First-principles data

Cu solute at the Σ3 (112)[1-10] STGB in fcc Al, substitutional at the most open Al site, one solute per 0.78 nm² by DFT-r2SCAN (remark: this method missed its lab check) -> segregation energy from substitutional solution in bulk aluminum (negative when the solute is bound) 0.05 eV
Ti at the coincidence interface between Al(111) and Ti-terminated TiN(111), solute at the most compressed of the Al sites, 0.90 nm² of interface per solute, matching 13:12 surface unit cells, rotated 16.1°, TiN at -1.7% and -1.7% strain by DFT-r2SCAN (remark: not checked against measurements; an idealized interface, with no sites tried inside the TiN; may depend on the cell's size) -> segregation energy from substitutional solution in bulk aluminum (negative when the solute is bound) 0.07 eV